Crystal	Symmetry	Method	E_f [eV/atom]
Na2V6C11	No. 69	r2SCAN	-0.3
Y18MnMo5O36	No. 1	r2SCAN+U	-3.5
IrPd6Pt18Cu7	No. 155	r2SCAN	-0.1
TiTaCo	No. 107	PBEsol	-0.2